Simulation summary

| Compound | Space group | System | Theory | Result |
|---|---|---|---|---|
| CuAgSn2Zn2Mn2Se8 | C2 | - | r2SCAN | density of states within about 0.4 eV of the Fermi energy 0.190 states/eV per atom; spin polarization near the Fermi level -9.99 %; largest on-site spin moment 4.220 Bohr magnetons |
| orthorhombic Sr2AuGe3 | Fmmm, no. 69 | Ga replacing Ge (Ga(Ge)) (site 2 of 2), 1 out of 12 | PBEsol | density of states within about 0.4 eV of the Fermi energy 0.310 states/eV per atom |
| RuNi3Si4 | R3 | Ge substituting for Si (next to 6 Ni, 1 Ru and 6 Si), 1 in 16 | r2SCAN | density of states within about 0.4 eV of the Fermi energy 0.292 states/eV per atom |
| orthorhombic HfZrCuSi4 | Cmcm, no. 63 | - | PBEsol | density of states within about 0.4 eV of the Fermi energy 0.268 states/eV per atom; modulus of rigidity (Hill average) 103.2 GPa; E_VRH 249.2 GPa; isotropic Poisson ratio (VRH) 0.207; longitudinal acoustic velocity (polycrystalline average) 6.385 km s⁻¹; transverse elastic wave velocity in the polycrystal 3.880 km s⁻¹ |
| orthorhombic ordered Sn0.2Ge0.8 | Imma, no. 74 | - | r2SCAN | density of states within about 0.4 eV of the Fermi energy 0.045 states/eV per atom |
| Mo6GaSi | Pm-3 | - | r2SCAN | density of states within about 0.4 eV of the Fermi energy 0.447 states/eV per atom |
| Sc3RuCo2Sn3 | P-62m | - | r2SCAN | density of states within about 0.4 eV of the Fermi energy 0.699 states/eV per atom; spin polarization near the Fermi level -32.76 %; largest on-site spin moment 1.229 Bohr magnetons |
| trigonal CoSe | P-3m1, no. 164 | P replacing Se (P(Se)), 1 out of 18 | HSE06 | density of states within about 0.4 eV of the Fermi energy 0.635 states/eV per atom |
| tetragonal LaFeCN | P4/nmm, no. 129 | Co replacing Fe (Co(Fe)), 1 out of 8 | PBEsol | density of states within about 0.4 eV of the Fermi energy 0.368 states/eV per atom |
| Y4Rh3Au | P4/mmm | neutral Y-on-Rh antisite (site 2 of 2), 32-atom cell | r2SCAN+SOC | density of states within about 0.4 eV of the Fermi energy 0.584 states/eV per atom |
| tetragonal YRhBC | P4/nmm, no. 129 | neutral C on the B site (C(B)), calculated in a cell of 32 atoms | HSE06 | density of states within about 0.4 eV of the Fermi energy 0.291 states/eV per atom |
| tetragonal PdTi2Ge2 | P4/mbm, no. 127 | Pb replacing Ge (Pb(Ge)), 25% Pb substitution | LDA | density of states within about 0.4 eV of the Fermi energy 0.830 states/eV per atom |
| tetragonal Ag5ZnSb | P4/mmm, no. 123 | Ni replacing Zn (Ni(Zn)), 1 out of 4 | SG4 | density of states within about 0.4 eV of the Fermi energy 0.418 states/eV per atom |
| tetragonal Ca2Ni3ZnSi4 | P-4m2, no. 115 | - | PBEsol | density of states within about 0.4 eV of the Fermi energy 0.441 states/eV per atom |
| orthorhombic ordered Ta0.625Nb0.375W | Cmm2, no. 35 | - | LDA+SOC | density of states within about 0.4 eV of the Fermi energy 0.747 states/eV per atom |
| tetragonal Ca2NiAgC | P4/mmm, no. 123 | N replacing C (N(C)), 1 out of 6 | optPBE-vdW | density of states within about 0.4 eV of the Fermi energy 0.422 states/eV per atom |